Calculated properties

When Sr₄V₃O₁₀ (I4/mmm) is calculated with r²SCAN (remark: the magnetic order is undecided), the size of the spin polarisation at Fermi level is 98 % and the lead of parallel spins over the best other order is -0.1 meV per magnetic atom. We ran r2SCAN+rVV10 on PdAl₃₁Bi₁₆Sb₁₆ (C2) and found that its size of the spin polarisation at Fermi level is 0.00 % and its lead of parallel spins over the best other order is -5 meV per magnetic atom. When yttrium monochloride (R-3m) is calculated with rev-vdW-DF2 (remark: the magnetic order is undecided), the size of the spin polarisation at Fermi level is 77 %.